DFT results

With DFT (PBEsol), we obtain for SnGe in P63mc (at 6 GPa) an enthalpy difference with respect to the Pmma structure of -18.20 meV/atom.